Calculated properties

| Formula | Symmetry | Case | Functional | Remark | Result |
|---|---|---|---|---|---|
| gas-phase dissociation Hf(NMe2)3(OMe)⁺ → Hf(NMe2)2(OMe)⁺ + NMe2 | - | - | ωB97M-V//ωB97X-D3(BJ) | not checked against measurements | ΔE_diss(0 K) 2.52 eV |
| clean Ru(0001) | - | reaction [C2H2N3]H* + Hf(NMe2)4 → [C2H2N3]Hf(NMe2)3* + HNMe2 (Hf(NMe2)4 = tetrakis(dimethylamido)hafnium) at a full inhibitor layer of 1,2,4-triazole (bound by triazole → C2H3N3*; 3.8 per nm²), cell footprint 1.57 nm², gas pressure set to 10 Pa | transition-state theory on rev-vdW-DF2//r²SCAN+rVV10 | not checked against measurements; with estimated vibrations | log10 of the rate constant from the adsorbed state in s⁻¹ at 250 °C -0.9 |
| amorphous indium gallium oxide with an atomic In:Ga ratio of 1:5 | - | O atom (bonded to 1 In and 3 Ga; 3.26 Å from the defect) at an O vacancy (charge +2; the missing O was bonded to 3 Ga; nearest metals Ga at 2.0 Å, Ga at 2.2 Å, Ga at 2.3 Å, Ga at 3.2 Å and Ga at 3.9 Å) | r2SCAN meta-GGA | such values missed their lab check; a learned potential made the glass | ¹⁷O quadrupolar coupling constant C_Q -1.51 MHz; quadrupolar asymmetry parameter η_Q 0.36 |
| InP (indium monophosphide) | - | Sb substituting for P, charge state q = 0 | r²SCAN + T-matrix and Boltzmann transport | this method missed its lab check | critical defect density n_c for a 10% loss of lattice thermal conductivity (LTC) at 300 K 2.2e+18 per cm³; critical defect density n_c for a 50% loss of lattice thermal conductivity (LTC) at 300 K 6e+19 per cm³ |
| β-trisilicon tetranitride | - | interstitial N, N↑ − N↓ equivalent to 1 μB at q = -2 and 0 μB at q = -3, higher-lying local minimum at q = -3 | HSE06 hybrid DFT | one charge is never the lowest (negative U); such energies were too low in their lab check | vertical emission energy for radiative electron capture at charge state -2 0.37 eV; E_abs for electron photoemission to the conduction band from q = -3 (vertical) 3.04 eV; vertical emission energy for radiative hole capture at charge state -3 2.72 eV; vertical photoionization energy for hole emission from charge state -2 5.39 eV |
| amorphous In-Ga-Zn-O (In:Ga:Zn = 1:4:1) | - | In atom (with a share of the trapped electrons; neighbours O at 2.13, 2.18, 2.20 and 2.26 Å; nearest metal Ga at 2.65 Å; 4.54 Å from the defect) at interstitial H (charge -1; as a hydroxyl; nearest metals Ga at 2.4 Å, In at 2.4 Å, Ga at 2.6 Å, Ga at 2.7 Å and Ga at 3.3 Å) | HSE06 on r²SCAN geometries | such values missed their lab check, which had only other elements; a learned potential made the glass; metals trap two of the electrons, and in HSE06 such forms are almost never as stable as charge +1; includes a lasting rearrangement of the glass; the sign means little, as η is near 1 | indium-115 quadrupolar coupling C_Q -271 MHz; quadrupolar asymmetry parameter η_Q 0.87 |
| CH3CH(CH3)NCHCHNC(CH)CH3 on the mixed aluminum/nickel-terminated NiAl (110) surface | - | - | RPBE//rev-vdW-DF2 | the same calculation in rev-vdW-DF2 missed its lab check | formation energy taking CH4(g), NH3(g) and H2(g) as reference states 11.03 eV |
| amorphous In-Ga-Zn-O (In:Ga:Zn = 3:1:2) | - | mean spectrum of 8 random O atoms, defect-free, melt-quenched sample 2, broadened by 1 eV, energy scale aligned to the experimental peak of ZnO | r²SCAN with half a core hole | not checked against measurements; a learned potential made the glass | O K-edge XANES peak height (absolute cross section, peak 1 of 3) 0.99 Mb; O K-edge XAS peak cross-section (peak 2 of 3) 0.96 Mb; oxygen K-edge X-ray absorption cross section at peak 3 of 3 0.40 Mb |
| cuprite red copper oxide | - | vacant Cu site, net charge -1 e | r2SCAN meta-GGA | such values missed their lab check, which had only other elements | initial-state Cu 2p BE shift vs. the perfect crystal (avg. of 6 atoms, 2.9 Å from defect center) -0.56 eV; initial-state Cu 2p BE shift vs. the perfect crystal (avg. of 6 atoms, 3.0 Å from defect center) -0.61 eV |
| non-crystalline Al2O3 with 7.2 surface OH groups per square nanometer | - | reaction O-H* + WCl5 → O-WCl4* + HCl at a full inhibitor layer of aniline (bound by aniline + OH* → C6H6N* + H2O; 4.5 per nm²), less one molecule per cell,, A = 1.11 nm² per cell | r²SCAN+rVV10 | not checked against measurements; a surface atom is drawn up, over an unknown barrier; an unconfirmed saddle; one patch of a glass that a learned potential made; the slab has a lower form | transition-state energy relative to the separated reactants 1.20 eV; E_TS − E_IS, with the adsorbed state as initial state (IS) 1.88 eV; transition-state energy difference between the inhibited and uninhibited surfaces (inhibited − uninhibited, each at its best site) 2.60 eV |
| amorphous silicon oxycarbide with 9% C and no H (modelled as Si42C10O64) | - | reaction Si-O + HCl → Si-Cl + H-O of one molecule with one Si-O bond, at one 1.66 Å bond picked as typical, with the attacked Si bonded to 3 O and 1 C, and the leaving O to 2 Si at an angle of 129° to the bond | PBE0-D3(BJ) on r²SCAN+rVV10 geometries | not checked against measurements; the glass is a bond-switching model | insertion energy of the intact molecule from the gas phase to a site beside the bond in the empty glass -0.43 eV |
| SiF3 on the Si-terminated (110) surface of Mo3Si | - | - | rev-vdW-DF2 | this method missed its lab check | formation energy taking HF(g), SiH4(g) and H2(g) as reference states -4.60 eV |
| reaction cyclo[CH2CH2CH2CH2CH2CH2]* → cyclo[CH2CH2CH2CH2CH2CH]* + H* on Si-terminated hexagonal MoSi2(10-11) | - | - | rev-vdW-DF2 | not checked against measurements | ΔE of reaction with adsorbates at infinite separation -0.27 eV |
| Rh adatom on monolayer 1H-MoS2 (free-standing, one S vacancy in the upper face) under 4% biaxial tension | - | - | rev-vdW-DF2 on r²SCAN+rVV10 geometries | not checked against measurements | ΔE‡ for downward passage through the sheet, relative to the landing site on the upper face 2.74 eV; out-of-plane diffusion barrier across the sheet from the bottom side, from the landing site 1.02 eV |
| wurtzite GaN with Lu on 25% of the cation sites | - | stress-free, one quasi-random Ga36Lu12N48 cell, single domain | GGA-PBEsol | not checked against measurements | 33 component of the piezoelectric stress tensor e 1.48 C m⁻²; 31 component of the piezoelectric stress tensor e -0.54 C m⁻²; 15 component of the piezoelectric stress tensor e -0.28 C m⁻²; effective piezoelectric stress coefficient e31,f of a clamped film -1.22 C m⁻² |
| gas-phase dissociative ionization e⁻ + TaMe4 → TaMe3 + CH3⁺ + 2 e⁻ | - | - | PBE0-D3(BJ)//ωB97X-D3(BJ) | not checked against measurements; a structure keeps a stray imaginary mode; a ground state's spin is unsure | 0 K thermochemical threshold energy 13.06 eV |
| tetragonal (P42/nmc) HfO2 with Ta on 6.25% of the cation sites and N on 3.12% of the anion sites | - | stress-free, one quasi-random Hf30Ta2O62N2 cell | HSE06 hybrid DFT | not checked against measurements; the tetragonal cell is distorted, and is tetragonal only on average | direction-averaged optical permittivity 4.50 |
| Mg/Hf co-doped zinc-blende AlN (12.5% Mg and 12.5% Hf, as fractions of cation sites) | - | fully relaxed Al36Mg6Hf6N48 supercell, one special quasi-random structure | r2SCAN meta-GGA | not checked against measurements | energy relative to the wurtzite-type (B4) structure 51.7 meV per formula unit |
| α-quartz silicon(IV) oxide | P3221 | Au substituting for Si, spin state with total moment 1 μB for defect charge 0 and 0 μB for defect charge -1 | DD-r²SCAN | - | (0/-1) CTL above the VBM 3.56 eV; (0/-1) CTL below the CBM 7.02 eV |
| OH-terminated a-WO3 (4.1 OH/nm²) as a model for tungsten native oxide | - | reaction [C4H10O3P]* + Ru(tmm)(CO)3 → [C4H10O3P]Ru(tmm)(CO)2* + CO (Ru(tmm)(CO)3 = tricarbonyl(trimethylenemethane)ruthenium) at a full inhibitor layer of butylphosphonic acid (bound by BuPO3H2 + OH* → PC4H10O3* + H2O; 1.4 per nm²), cell footprint 1.46 nm², gas pressure set to 10 Pa | transition-state theory on optB88-vdW//r²SCAN+rVV10 | not checked against measurements; from a constrained structure, not a true saddle; its electronic state is in doubt; may be too low, as electrons probably enter the slab's coarsely sampled conduction band; one patch of a glass that a learned potential made; with estimated vibrations | log10 of the rate constant from the adsorbed state in s⁻¹ at 250 °C -6.8 |
| the gas-phase dissociative ionization e⁻ + MnCl(CO)3 → MnCl(CO)2 + CO⁺ + 2 e⁻ | - | - | B2GP-PLYP-D3(BJ)//ωB97X-D3(BJ) | not checked against measurements; spin-contaminated | 0 K thermochemical threshold energy 15.82 eV |
| gas-phase dissociation BHEt⁺ → BH + C2H5⁺ | - | - | ωB97M-V//ωB97X-D3(BJ) | not checked against measurements | ΔE_diss(0 K) 4.67 eV |
| monoclinic zirconium(IV) oxide | - | Co substituting for Zr, spin state with total moment 5 μB for defect charge 0 and 4 μB for defect charge -1 | HISS + one-dimensional multiphonon theory with HSE06 coupling | the host also self-traps holes; near or past the s-wave limit, so it only shows fast capture; such values missed their lab check badly, and real capture can be far faster | direct nonradiative multiphonon hole capture cross section at T = 300 K, initial charge state -1 7.8e-13 cm² |
| non-crystalline HfO2 with 6.7 surface OH groups per square nanometer | - | reaction [C2H5O]* + MoCl5 → Cl* + [C2H5O]MoCl4 at a full inhibitor layer of ethanol (bound by EtOH + OH* → C2H5O* + H2O; 5.9 per nm²), A = 1.19 nm² per cell | r²SCAN+rVV10 | an unconfirmed saddle; one patch of a glass that a learned potential made | Bader charge on the reacting Hf atom in the transition state 2.71 e; Bader charge on the reacting O atom in the transition state -1.12 e; Bader charge on the reacting Mo atom in the transition state 2.21 e; Bader charge on the reacting Cl atom in the transition state -0.59 e |
| amorphous InGaZnO4 (cooled at 3 K/ps) | - | Zn atom (bonded to 4 O; 3.48 Å from the defect) at an O vacancy holding one H (charge -1; as H on metal; the missing O was bonded to 1 In, 1 Ga and 2 Zn; nearest metals Zn at 1.6 Å, Zn at 1.9 Å, Ga at 2.2 Å, In at 2.6 Å and Ga at 3.0 Å) | r2SCAN meta-GGA | such values missed their lab check; a learned potential made the glass; metals trap two of the electrons, and in HSE06 such forms are almost never as stable as charge +1 | nuclear quadrupole coupling constant C_Q of ⁶⁷Zn 24.0 MHz; quadrupolar asymmetry parameter η_Q 0.15 |
| Pbcn-phase Hf0.5Zr0.5O2 with Ti substituting 6.25% of the cations | - | film constrained in plane to the (001) net of the polar phase, biaxially strained by -2%, own lowest-energy orientation, alloy modeled by one Hf15Zr15Ti2O64 SQS | r²SCAN+rVV10 | not checked against measurements | film energy relative to the polar orthorhombic phase (Pca2_1) film 27.4 meV per formula unit |
| reaction MoCp(CO)2(NO)(g) + 5 O2(g) → Mo(s) + 6 CO2(g) + CO(g) + 5/2 H2(g) + 1/2 N2(g) | - | - | ωB97M-V with measured sublimation enthalpies | this method missed its lab check | 298 K reaction enthalpy -23.53 eV |
| V_O defect in amorphous Ga2O3 | - | - | r2SCAN meta-GGA | a learned potential made the glass; not checked against measurements | std. dev. over samples of the long-range hopping barrier from the deepest site, charge +2 0.24 eV |
| the gas-phase dissociative ionization e⁻ + SiF3(OiPr) → SiF2(OiPr)⁺ + F + 2 e⁻ | - | - | PBE0-D3(BJ)//ωB97X-D3(BJ) | not checked against measurements | 0 K thermochemical threshold energy 14.43 eV |
| clean C54-TiSi2(001) | - | W atom (in F4W; bonded to 4 F, and to 2 Si of the surface) of reacted WF6 (split into F4W (on Si and Ti), F (on Si and Ti) and F (on Ti)), θ = 0.64 nm⁻² | r²SCAN on r²SCAN+rVV10 geometries | the thin slab distorts; the surface is metastable, as it has a lower form; other products may be lower | Bader charge on W in the ground state 1.66 e; Bader charge on W in the core-hole state, including the charge of the hole 1.21 e; Bader electrons gained by the adsorbate upon core-hole creation (overestimates the charge transfer) 1.36 |
| P42/nmc tetragonal ZrO2:(Ta,N), Ta on 6.25% of cation sites, N on 3.12% of anion sites | - | fully relaxed Zr30Ta2O62N2 supercell, one special quasi-random structure | DFT-LDA | the same calculation in r2SCAN+rVV10 missed its lab check | orientationally averaged static dielectric constant, clamped cell 44.5; smallest eigenvalue of the static ε_r tensor at zero strain change 21.3; intermediate principal static κ at fixed strain 53.3; highest principal component of the static clamped-strain permittivity 58.9 |
| AlN (aluminium nitride) | P63mc | B4 structure, fully relaxed (pure) shear in the (0001)[1-100] system | GGA-PBEsol | not checked against measurements | γ_eng at τ_peak 28 % |